Computed values

According to r²SCAN+U+rVV10, LiTl2MnCl5 (space group Cmc21) has a largest sphere-integrated spin magnetic moment of 4.47 μ_B, a mean spin-splitting energy over the uppermost 1 eV of the occupied bands of 0.011 eV, an average spin splitting in the lowest 1 eV of unoccupied states of 0.005 eV and an E(best non-AM order) − E(best AM order) of 0.0 meV per magnetic atom.
According to r²SCAN, IrPdGe2 (space group Pmn21) has an imaginary dielectric function ε2 (interband only) at 3 eV of 17 and an imaginary dielectric function ε2 (interband only) at 5 eV of 13.
According to r²SCAN, Ca2ZnPN (space group P21/m) has an elastic stiffness C46 of 7.0 GPa.
At the r²SCAN level, Pt2RhGa (space group Fmmm) shows a L* of 83, a CIE 1976 a* coordinate of -1, a CIE b* of -1 and a chroma (C*ab) of 1.
According to r²SCAN+rVV10, SrMgCl4 (space group I41/a) has a Mg–Cl nearest-neighbor distance of 2.36 angstrom and a Sr–Cl nearest-neighbor distance of 2.96 angstrom.
According to r²SCAN, ScW2Tc3 (space group P4/mmm) has an average Sc Bader charge of 1.46 e, an average W Bader charge of 0.48 e and an average Tc Bader charge of -0.80 e.
According to HSE06, CeNi(PO4)2 (space group P-3m1) has a max abs(m) in Ni atomic spheres of 1.76 μ_B.
According to HSE06, K2GdF6 (space group P-62m) has a calculated electronic band gap of 0.61 eV.